formula & system & theory & H–C–I valence angle [deg] \\
\hline
gaseous CHF2I⁺ & doublet, cation of: difluoroiodomethane & ωB97X-D3(BJ) & 103 \\
gaseous CH2ClI⁺ & doublet, cation of: chloroiodomethane & ωB97X-D3(BJ) & 110 \\